BBr3···GeH3 pre-reaction complex for gas-phase abstraction leading to BBr2 + GeH3Br, doublet spin state by ωB97X-D3(BJ) → B-Br internuclear distance for the bond broken in going from reactants to products 1.94 angstrom, Mayer bond order of the B–Br bond broken in the reaction 1.25, distance between the Ge and Br atoms that become bonded in the reaction 3.22 angstrom, MBO(Ge–Br) for the bond formed during the reaction 0.08
exchange reaction BH2Br(g) + AlH3(g) → BH3(g) + AlH2Br(g) by ωB97X-D3(BJ) → B–Br interatomic distance for the bond that reacts in the first reactant 1.89 angstrom, Mayer bond order (MBO) of the reactive B–Br bond in the first reactant 1.34, net charge on the B atom in reactant 1 by Hirshfeld partitioning 0.15 e, d(Al–H) of the reacting bond in the second reactant 1.59 angstrom, Mayer bond index for the Al-H bond that reacts in the second reactant 0.95, Hirshfeld (stockholder) charge of aluminum in the second reactant 0.49 e